DFT results

DFT-r2SCAN gives the C11b MoSi2(110) / 1 atomic plane of rock-salt TiN(001) / C11b MoSi2(110) junction (listed from the bottom up, matched at 6:12:6 surface cells, strained by up to 2.5%, each crystal's close-packed rows turned from the last one's by 3° then 3°) (remark: an idealized interface; a layer is distorted or partly rebuilt) a net QTAIM charge per unit area of the lower MoSi₂ of 0.0 e/nm², a net charge per unit area of the TiN from Bader analysis of -0.5 e/nm² and an areal net Bader charge of the upper MoSi₂ of 0.5 e/nm².